Simulation summary

crystal  symmetry  system  method  remark  result
a-In–Ga–Zn–O with cation ratio In:Ga:Zn = 1:3:2  -  Ga atom (bonded to 4 O; 3.61 Å from the defect) at an O vacancy holding one H (charge -1; as H on metal; the missing O was bonded to 2 Ga and 2 Zn; nearest metals Ga at 1.8 Å, Zn at 2.2 Å, Ga at 2.4 Å, Zn at 3.3 Å and Ga at 3.6 Å)  r²SCAN  such values missed their lab check; a learned potential made the glass; metals trap two of the electrons, and in HSE06 such forms are almost never as stable as charge +1  ⁷¹Ga QCC (C_Q) -19.5 MHz; asymmetry η$_{Q}$ of the quadrupole coupling tensor 0.63
wurtzite gallium nitride  -  Sn-H pair (Sn$_{Ga}$–H$_{i}$), charge +1, spin 1/2, about Cs symmetry, nucleus: Ga with 4 N at 1.93 to 1.95 Å, 3.27 Å from the atom with the most spin, mean of 2 alike  PBEsol on HSE06 geometries  this charge is never the stable one  ⁶⁹Ga quadrupole coupling constant 8.50 MHz; Voronoi spin population of the atom 0.008 electrons
disilicon dinitride oxide  -  recoiling N atom, Si2N2O-type structure (a > b > c), 3 Si neighbours, 200 atoms, 0 K, knock-on launched ≈3° from one of its bond directions, towards that neighbour, 3° off the nearest bonded-neighbour direction, 167° to the c axis, 0.1 Å impact parameter with the Si atom 1.7 Å ahead, single 74 eV recoil  r²SCAN molecular dynamics  -  PKA kinetic energy at t = 2.48 fs 40.41 eV; PKA kinetic energy at t = 3.66 fs 4.19 eV; PKA kinetic energy at t = 5.24 fs 7.10 eV; PKA kinetic energy at t = 8.16 fs 14.32 eV; PKA kinetic energy at t = 11.78 fs 14.17 eV; PKA kinetic energy at t = 17.74 fs 12.58 eV
hydroxylated m-HfO$_{2}$(-111) with terminal and bridging OH coverages of 2.3 and 2.3 nm⁻²  -  F atom (bonded to Hf of the surface) of reacted SF4 (split into F3S (on O) and F (on Hf)), adsorbed at a surface density of 0.76 × 10¹⁴ per cm²  HSE06 ΔSCF on r²SCAN+rVV10 geometries  not checked against measurements; other products may be lower  F 1s BE shift from the 4-atom average of F bonded to S in gas-phase SF$_{4}$ -5.18 eV
aqueous Si-Cl bond hydrolysis in the halogen-etched Si model cluster Si(SiH$_{3}$)$_{3}$-Cl  -  1 extra explicit H2O, pure water with no added etchant, direct, adduct-free  DLPNO-CCSD(T)/CBS//B3LYP-D4 plus ωB97M-V/SMD solvation  this method missed its lab check; the change with temperature is unreliable; rough, as its top isn't a saddle; a lower path may exist  log10(k$_{Eyring}$/s⁻¹) per bond at 80 °C in pure water -2.8; log10(k$_{Eyring}$/s⁻¹) per bond at 160 °C in pure water -1.2
rhombohedral lanthanum aluminate  R-3c, no. 167  migration of the C interstitial, path: the lowest for long-range travel, charge -2  PBEsol  rough, as the host's stress is far from linear; a rival form or path lies close; not checked against measurements  lowest principal component of the activation elastic dipole tensor, transition state minus the orientation average of the ground state (positive if the crystal expands) -3.6 eV; second-largest eigenvalue of the migration dipole tensor P$_{sad}$ − ⟨P$_{gs}$⟩, ground state averaged over its orientations, positive sign for dilation 4.5 eV; maximum eigenvalue of the elastic dipole difference P$_{saddle}$ − ⟨P$_{gs}$⟩, with ⟨ ⟩ the average over orientations (positive = expansive) 13.8 eV
amorphous In$_{2}$O$_{3}$  -  In atom (neighbours O at 2.06, 2.08, 2.09, 2.20 and 2.29 Å; nearest metal In at 3.00 Å; 2.47 Å from the defect) at an O vacancy (charge +2; the missing O was bonded to 4 In; nearest metals In at 2.5 Å, In at 2.5 Å, In at 2.5 Å, In at 2.7 Å and In at 3.5 Å)  LAK on r²SCAN geometries  such values missed their lab check, which had only other elements; a learned potential made the glass  quadrupole coupling constant C_Q of ¹¹⁵In 301 MHz; asymmetry η$_{Q}$ of the quadrupole coupling tensor 0.16
O vacancy near the SiO$_{2}$/Si(001) interface (model 3)  -  5.6 Å from interface 1 on the amorphous SiO$_{2}$ side, bonded to 2 Si atoms, E$_{F}$ at the valence-band top of Si, relative to molecular O$_{2}$  HSE06  one site in one model; includes a wider rearrangement of the stack; not converged with the cell's size; not checked against measurements  E$_{form}$(q = +2) 6.36 eV
HCHO adsorbed on the Mo(110) surface precovered with 2.9 × 10^14 (CH$_{3}$)$_{3}$CN/cm²  -  supercell area of 1.75 nm²  optB88-vdW//rev-vdW-DF2  the same calculation in rev-vdW-DF2 missed its lab check on clean surfaces  E$_{ad}$ (negative = bound) -2.12 eV
niobium  Im-3m, no. 229  Ar on Nb's site at the 1/2⟨111⟩ edge dislocation, b = 1/2⟨111⟩, line direction ⟨112⟩, slip plane (110), defect spacing of 8.0 Å along the line  PBEsol  the same calculation in r2SCAN missed its lab check in other metals  binding energy to the dislocation (positive = attractive) 1.02 eV
bare Pd(111) surface  -  ordered monolayer of the phosphonic acid C18H39O3P (R-PO(OH)2 → RPO3H* + ½ H2, R = octadecyl), 3.81 × 10¹⁴ molecules/cm², 1 per cell  optB88-vdW on rev-vdW-DF2 geometries  not checked against measurements; r2SCAN+rVV10's magnetism here may be an artefact; noisy by about 0.05 eV  bare-substrate work function 5.58 eV
bare WC(0001), ending in W  -  ordered monolayer of the carboxylic acid C13H26O2 (R-COOH → RCOO* + ½ H2, R = dodecyl), 5.47 × 10¹⁴ molecules/cm², 2 per cell  BEEF-vdW on rev-vdW-DF2 geometries  not checked against measurements  bare-substrate work function 5.10 eV
H-occupied O vacancy in amorphous In-Hf oxide with In:Hf = 5:1  -  -  HISS  a learned potential made the glass; not checked against measurements; leaves out levels buried in the valence band; some of its traps are shallow in r2SCAN, and may ionise in a larger cell  SD over sites of the filled KS defect level, q = -1 0.48 eV
InGaZnO4 (R3m) with W on 6.25% of the Zn sites (7.7×10²⁰ cm⁻³)  -  crystal with Ga and Zn in separate layers, periodic array of neutral dopants, at the undoped r2SCAN lattice, site symmetry 3m, no spin-orbit coupling  TASK on r²SCAN geometries  not checked against measurements  M$_{rms}$·V$_{cell}$ for dopant scattering of electrons (q = 0.60 Å⁻¹, states 1.09 eV from E$_{c}$) 30 eV Å³
w-aluminum nitride  -  Mg in an interstitial position (Mg$_{i}$), charge state 0, orientational average  PBEsol (partly with r²SCAN force constants) + T-matrix and Boltzmann transport  the same calculation in r2SCAN missed its lab check  critical defect density n$_{c}$ for a 10% loss of lattice thermal conductivity (LTC) at room temperature 2.7e+18 cm⁻³; critical defect density n$_{c}$ for a 50% loss of lattice thermal conductivity (LTC) at room temperature 3.7e+19 cm⁻³
titanium nitride  Fm-3m, no. 225  randomly placed B atoms on N sites, N-site fraction 6%, overall site fraction 2.9/100  PBEsol  -  RMS atomic displacement from lattice sites 0.02 Å; ε$_{max}$, largest principal strain against the volume-matched perfect crystal, in any cell, ±2 pp 0.1 %
an N vacancy with added 2 F near the interface of Al2O3 on Al0.25Ga0.75N(0001)  -  1.5 Å into the Al0.25Ga0.75N from interface 1, the Ga face, (0001), of Al0.25Ga0.75N against Al2O3  HSE06  one site in one model; includes a wider rearrangement of the stack; this method missed its lab check  +1/-1 CTL relative to the Al$_{0.25}$Ga$_{0.75}$N VBM 3.03 eV
hydroxylated α-Al2O3(0001), with 15.3 bridging OH per nm²  -  reaction O-H* + GeCl4 → O-GeCl3* + HCl (first ligand exchange), 1.37 nm² cell  transition-state theory on r²SCAN+rVV10  this method missed its lab check on barriers  log10 of the barrier-crossing rate in s⁻¹ per vacant site from the gas phase at 100 °C and 1 Torr -0.6; log10 of the barrier-crossing rate in s⁻¹ per vacant site from the gas phase at 200 °C and 1 Torr -0.2; log10 of the barrier-crossing rate in s⁻¹ per vacant site from the gas phase at 300 °C and 1 Torr 0.1; log10 of the barrier-crossing rate in s⁻¹ per vacant site from the gas phase at 400 °C and 1 Torr 0.3; common logarithm of the rate coefficient in s⁻¹ for reaction from the adsorbed state at T = 100 °C 4.6; common logarithm of the rate coefficient in s⁻¹ for reaction from the adsorbed state at T = 200 °C 6.2
Si dangling bond backed by two Si and one Ge near the SiO$_{2}$/Si$_{0.75}$Ge$_{0.25}$(110) interface, with the Si$_{0.75}$Ge$_{0.25}$ strained to Si  -  0.8 Å into the Si0.75Ge0.25 from interface 2, total charge +1, reaction: Si-H → bare Si + H in a nearby bond  HSE06  one path at one site in one model; an end point may not be fully relaxed; the climb out of an intermediate well exceeds this barrier; more than one step, with one saddle converged; the products have a lower arrangement; this method missed its lab check  activation energy for the reverse reaction, E$_{a}$,r 0.60 eV
amorphous ternary oxide containing indium and zinc in a mole ratio of 1 to 1  -  In atom (bonded to 6 O; 2.65 Å from the defect) at interstitial H (charge -1; as H on metal; nearest metals In at 1.9 Å, In at 2.0 Å, In at 2.6 Å, In at 3.2 Å and In at 3.5 Å)  r²SCAN  not checked against measurements; a learned potential made the glass; usually not the lowest form at this charge; without the cell's charged background, about 0.2 eV higher per unit of positive charge; with the core hole its sign may differ  initial-state In 1s core-level binding energy shift relative to the In average in the defect-free film -0.04 eV; initial-state ΔBE(In 1s) vs. the same atom without the defect 0.03 eV
a-InGaZnO$_{4}$  -  reaction In-O + H2S → In-SH + H-O of one molecule with one In-O bond, averaged over 3 representative bonds  r²SCAN+rVV10  this method missed its lab check on reaction energies; a learned potential made the glass; the search is unsure in glasses with a metal; many such bonds gave no path; at some sites the attacked bond doesn't fully break  Δ$_{r}$E relative to the infinitely separated molecule and glass, negative if exoergic 2.07 eV
amorphous Ga-Zn oxide (Ga:Zn = 1:1)  -  O atom (bonded to 2 Ga and 1 Zn; 3.21 Å from the defect) at an O vacancy holding one H (charge +1; as H on metal; the missing O was bonded to 1 Ga and 2 Zn; nearest metals Zn at 1.6 Å, Zn at 1.9 Å, Ga at 2.8 Å, Ga at 3.2 Å and Ga at 3.4 Å)  r²SCAN  such values missed their lab check; a learned potential made the glass; includes a lasting rearrangement of the glass  nuclear quadrupole coupling constant C_Q of ¹⁷O 4.94 MHz; asymmetry η$_{Q}$ of the quadrupole coupling tensor 0.36
the reaction CHCHCHCHCH* + O* → CHCHCCHCH* + OH* on Rh(100)  -  -  harmonic transition-state theory on optB88-vdW//rev-vdW-DF2  the same calculation in rev-vdW-DF2 missed its lab check on barriers  log10(k$_{f}$/s⁻¹) at 200 °C, per site at unit coverages 0.3; log10(k$_{f}$/s⁻¹) at 300 °C, per site at unit coverages 2.6; log10(k$_{f}$/s⁻¹) at 400 °C, per site at unit coverages 4.3; log₁₀(k_−1/s⁻¹), reverse step, per site with θ = 1 for each reacting adsorbate, T = 300 °C -1.2
pristine (001) facet of C54-type TiSi$_{2}$  -  surface Si atom (bonded to 4 Ti and 2 Si, and to Si of the adsorbate; level with the adsorbate-free surface's top heavy atom; one of 2 alike) beside intact adsorbed SiCl2, adsorbed at a surface density of 0.64 × 10¹⁴ per cm²  r²SCAN+rVV10  the thin slab distorts; the surface is metastable, as it has a lower form; at best metastable, as a reacted form is lower  minimum Si–Ti bond length 2.53 Å; largest bond length d(Si–Ti) 3.03 Å; silicon–silicon bond length 2.55 Å; distance from Si to the bonded Si atom of the adsorbate 2.24 Å
magnesium oxide  Fm-3m, no. 225  Sc-vacancy pair (Sc$_{Mg}$–V$_{Mg}$), charge 0, spin 1/2, about Cs symmetry, nucleus: O with 6 Mg at 2.08 to 2.14 Å, 2.93 Å from the atom with the most spin  DD-PBE0 on HSE06 geometries  HSE06, which gave the structure, may spread the hole too far  isotropic part of the ¹⁷O hyperfine tensor -2.89 MHz; A$_{dip}$(¹⁷O) (A∥ = A$_{iso}$ + 2A_dip) -4.57 MHz; oxygen-17 quadrupole coupling constant (QCC) -0.70 MHz; Voronoi spin population of the atom 0.024 electrons
Si$_{3}$N$_{4}$ (amorphous, surface NH$_{2}$: 4.3 nm⁻², surface NH: 4.3 nm⁻²)  -  etch step (*N)2Si(OH)2 + H2O(g) + H2O(g) → (*N)Si(OH)3 + *NH + H2O(g) (H2O breaking the Si-N back bond, with a second H2O as the proton's relay; once the site has reacted with 1 H2O), at the Si atom initially bonded to two O (1.65, 1.66 Å) and two N (1.74, 1.74 Å), 1.74 Å bond cleaved, 1.16 nm² surface cell  r²SCAN+rVV10  one patch of a glass that a learned potential made; one site of one small amorphous model; the surface is metastable, as it has a lower form  ZPE correction to E$_{a}$ (adsorbed state → TS) 0.00 eV; ΔZPE (separated reactants → TS) 0.20 eV; ΔZPE for co-adsorption of both molecules prior to reaction 0.21 eV
Mo$_{3}$Al  Pm-3n, no. 223  Y diffusion via vacancies, replacing molybdenum, with a molybdenum-site vacancy as its partner  r²SCAN  not checked against measurements  vacancy–solute binding energy, positive for attraction 1.75 eV
carbon  Fd-3m, no. 227  As-N pair (As$_{C}$–N$_{C}$), charge +1, spin 1/2, about Cs symmetry, nucleus: C with 3 C at 1.48 to 1.49 Å, with the most spin  r²SCAN on HSE06 geometries  in a test radical the isotropic part was over 25% off the all-electron value  ¹³C isotropic hyperfine parameter a$_{iso}$ 211 MHz; dipolar part of the ¹³C hyperfine interaction, (A∥ − A$_{iso}$)/2 74.5 MHz
Ru(acac)3 adsorbed on hydroxylated anatase TiO2(001), with 4.7 terminal OH per nm²  -  coverage 0.39 × 10¹⁴ cm⁻², molecular state  r²SCAN+rVV10  the gap nearly closes, so it's sensitive to the cell and method; the real surface's reconstruction is left out  shortest H-bond distance r(H···O), surface-donated 1.61 Å; maximum adsorption-induced Ru–O bond length change 0.040 Å; maximum adsorption-induced C–O bond length change 0.022 Å; largest-magnitude change in C-C bond length on adsorption (signed) -0.011 Å
gas-phase formation of Rh(PH$_{2}$)(CO)$_{2}$ and CH$_{3}$CHCH$_{2}$ from Rh(CH$_{2}$CHCH$_{2}$)(CO)$_{2}$ and PH$_{3}$ by protonolysis  -  -  r²SCAN-D4//ωB97X-D3(BJ)  the same calculation in ωB97M-V missed its lab check on transition metals' reaction enthalpies  Δ$_{r}$H(298 K) 67.3 kJ mol⁻¹
fluorite calcium fluoride  -  migration of the Ga interstitial, path: the lowest for long-range travel, charge +3  PBEsol  depends on the cell's size; not checked against measurements  lowest principal component of the activation elastic dipole tensor, transition state minus the orientation average of the ground state (positive if the crystal expands) 0.9 eV; second-largest eigenvalue of the migration dipole tensor P$_{sad}$ − ⟨P$_{gs}$⟩, ground state averaged over its orientations, positive sign for dilation 3.1 eV; maximum eigenvalue of the elastic dipole difference P$_{saddle}$ − ⟨P$_{gs}$⟩, with ⟨ ⟩ the average over orientations (positive = expansive) 19.5 eV
cubic yttrium oxide  -  Al-Zr pair (Al$_{Y}$–Zr$_{Y}$), charge 0, spin 1/2, on the Y site with 6 O at a mean 2.28 Å and the Y site with 6 O at a mean 2.28 Å, about C1 symmetry, nucleus: Y with 6 O at 2.24 to 2.39 Å, 3.84 Å from the atom with the most spin  r²SCAN on HSE06 geometries  -  Voronoi spin population of the atom 0.111 electrons